First-principles data

DD-PBE0 on HSE06 geometries gives a N–Ga defect pair (N_O–Ga_In) in bixbyite In2O3 [#206] (charge +2, spin 1/2, on the In site with 6 O at a mean 2.19 Å, about C1 symmetry, nucleus: In with 6 O at 2.10 to 2.26 Å, 3.15 Å from the atom with the most spin) (remark: the isotropic part lacks core polarization) an isotropic hyperfine coupling constant a_iso for ¹¹⁵In of 48.4 MHz and an axial hyperfine parameter b for indium-115 (with A∥ = a + 2b) of 5.10 MHz.